When the (001) face of indium arsenide (InAs) (P4_2/mnm, No. 136) (10.8 Å film) is calculated with HSEsol, the conduction band minimum below the vacuum level is 4.4 eV. Measurements on InAs (phase not stated) find an electron affinity of 4.9 eV (vacuum-cleaved surface).
When the (010) face of indium aluminum telluride (InAlTe3) (P2_1/c, No. 14) (8.1 Å film) is calculated with HSE06, the conduction band minimum below the vacuum level is 4.0 eV.
We ran r2SCAN on the (010) face of beryllium cadmium selenide (BeCdSe2) (Pmc2_1, No. 26) (13.9 Å film) and found that its conduction band minimum below the vacuum level is 3.5 eV.
When the (110) face of antimony oxysulfide (Sb2OS2) (Cmc2_1, No. 36) (3.7 Å film) is calculated with vdW-DF-cx, the conduction band minimum below the vacuum level is 4.1 eV.
We ran HSE12 on the (001) face of potassium hexabromoosmate (K2OsBr6) (C2/m, No. 12) (17.8 Å film) and found that its conduction band minimum below the vacuum level is 4.4 eV.
We ran r2SCAN+D3(BJ)-ATM on a two-dimensional (2D) nanosheet of CdI2-type calcium iodide (4 layers) and found that its conduction band minimum below the vacuum level is 2.8 eV.
We ran HSE12 on the (110) surface of InGa2AlSe6 (C2/c) (8.4 Å film) and found that its conduction band minimum below the vacuum level is 4.1 eV.
We ran PBEsol on the (100) surface of Rb2GeClBr3 (Immm) (12.9 Å film) and found that its conduction band minimum below the vacuum level is 3.2 eV.
We ran HSE06 on K2RuCl4Br2(100) surface (I4/mmm, No. 139) (10.4 Å film) and found that its conduction band minimum below the vacuum level is 5.5 eV.
We ran HSE06 on MgHg4SeTe4(010) surface (Imm2, No. 44) (4.6 Å film) and found that its conduction band minimum below the vacuum level is 3.8 eV.
When the (101) face of copper zinc chloride (Cu2ZnCl4) (I-42m, No. 121) (14.2 Å film) is calculated with PBEsol, the conduction band minimum below the vacuum level is 4.0 eV.
We ran HSE06 on the (010) face of titanium vanadium oxide (TiVO4) (P2_1/m, No. 11) (9.2 Å film) and found that its conduction band minimum below the vacuum level is 4.2 eV.